DFT results

* PSeCl (space group P2₁/m, #11): vdW-DF2 volume per atom 25.7 Å^3/atom